Simulation summary

compound	symmetry	case	functional	remark	result
MgCdHg2S4	I-42m	-	PBE0	-	calculated lowest direct band-gap energy E_dir 2.343 eV
lutetium oxide LuO3	Cmcm	-	r²SCAN+rVV10	-	atomic volume 11.0 Å^3/atom
tantalum selenide Ta2Se	P4/nmm	uniaxial [110] strain of -0.8%	r²SCAN+D3(BJ)	-	frequency of the lowest Γ-point optical mode (negative values denote imaginary frequencies) 41.90 cm-1
Zr4AgGa intermetallic	I422	-	DFT-r2SCAN	-	E_f -0.24 eV/atom
MoRh6Sn intermetallic	P4/mmm	-	PET-OMAD-S (machine-learned potential)	-	modulus of rigidity (Hill average) 130.6 GPa; Young's modulus (Voigt–Reuss–Hill average) 332.6 GPa; elastic stiffness coefficient c11 415.6 GPa; elastic stiffness coefficient c12 126.3 GPa; elastic stiffness coefficient c13 184.5 GPa; elastic stiffness coefficient c33 384.4 GPa
diphosphorus triselenide	P-3m1	-	r²SCAN+rVV10	doubtful: the gap is so narrow that the bands may be inverted	electron effective mass 0.10 m_0
Hf4Au4InGa3 intermetallic	P-43m	external pressure of 2 GPa	DFT-HSE06	-	frequency of the lowest Γ-point optical mode (negative values denote imaginary frequencies) 86.19 cm-1
ordered In0.5Al0.5Se	C2/c	-	evGW@r²SCAN	-	calculated band gap 1.41 eV
NiSn	P6/mmm	-	DFT-r2SCAN	without LO-TO splitting	ω_max(Γ) 253 cm-1
H4NF-III	-	-	DFT-PBEsol	-	frequency of the lowest Γ-point optical mode (negative values denote imaginary frequencies) 240.3 cm-1
PtCu2Zn3 intermetallic	P4/mmm	-	PET-MAD-S 1.6 (machine-learned potential)	without LO-TO splitting	ω_max(Γ) 208 cm-1
lead silicide PbSi5	Imm2	-	DFT-PBEsol	-	calculated band gap 0.00 eV
tin lead silicide Sn2Pb3Si3	Cmm2	-	PET-MAD-S 1.6 (machine-learned potential)	-	frequency of the lowest Γ-point optical mode (negative values denote imaginary frequencies) 23.74 cm-1
MgHgZn3S5	R3m	on the lattice of CdHgZn3S5	DFT-PBEsol	doubtful	mean high-frequency relative permittivity 6.388; static refractive index n(0) averaged over directions 2.527
tantalum zirconium carbide Ta3ZrC4	Pmmm	-	PET-MAD-S 1.6 (machine-learned potential)	without LO-TO splitting	ω_max(Γ) 639 cm-1
cesium bismuth fluoride CsBi2F7	Cmmm	uniaxial [001] strain of +1.5%	PET-MAD-S 1.6 (machine-learned potential)	-	frequency of the lowest Γ-point optical mode (negative values denote imaginary frequencies) -51.11 cm-1
RbLiCdO2	C2/m	-	DFT-r2SCAN	-	frequency of the lowest Γ-point optical mode (negative values denote imaginary frequencies) 49.32 cm-1; mean high-frequency relative permittivity 3.534; static refractive index n(0) averaged over directions 1.880
Sc2Au2ZnCu intermetallic	I4/mmm	-	DFT-PBEsol	without LO-TO splitting	ω_max(Γ) 262 cm-1
CaNiZnAl2 intermetallic	I4mm	-	HISS	-	atomic volume 18.2 Å^3/atom
Sr3SSe2	P-3m1	external pressure of 2 GPa	DFT-r2SCAN	without LO-TO splitting	ω_max(Γ) 246 cm-1
copper indium iron sulfide Cu3In2FeS6	C2	-	DFT-PBEsol	not the ground state	E_f -0.44 eV/atom
lutetium scandium copper oxide LuScCu2O4	P-3m1	-	LDA+U	-	mean high-frequency relative permittivity 4.863; static refractive index n(0) averaged over directions 2.205; linear birefringence (e-ray index minus o-ray index) -0.100
InGa4P3Sb2	R3m	under biaxial strain of +1.5% in the (0001) plane	r²SCAN50	-	calculated lowest direct band-gap energy E_dir 2.283 eV; strain energy per atom 5.895 meV/atom; mean biaxial stress (tension positive) 2.535 GPa
tantalum silicide TaSi	Pnma	+1% [001] uniaxial strain, lateral dimensions fixed	DFT-r2SCAN	-	average nearest-neighbor distance 2.508 Å; distance from tantalum to the closest atom in its first coordination shell 2.596 Å; d_max from Ta to its first coordination shell 2.697 Å
Cu7Sn	Fm-3m	-	GFN1-xTB (tight binding)	-	atomic volume 14.0 Å^3/atom
LaZnAl intermetallic	Imm2	under biaxial strain of +1% in the (001) plane	r²SCAN+SOC	-	DOS within ~0.2 eV of E_F 0.412 states/eV per atom; strain energy per atom 1.628 meV/atom; mean biaxial stress (tension positive) 1.157 GPa
BiScSeTe2	R-3m	-	rVV10	-	atomic volume 31.4 Å^3/atom
Mn6ZnGaSn4 intermetallic	P6/mmm	-	DFT-PBEsol	-	magnetic moment 1.16 Bohr magnetons per atom
SrZnOS	P63mc	-	DSH	-	calculated lowest direct band-gap energy E_dir 4.619 eV
B2NP	P-4m2	under biaxial strain of -1% in the (001) plane	B3LYP	-	calculated band gap 2.18 eV
germanium carbide	P42/mnm	-	DFT-r2SCAN	-	energy relative to the R3m phase 103.9 meV/atom
Ti2WAl intermetallic	P4/mmm	-	DFT (LDA)	-	E_f -0.30 eV/atom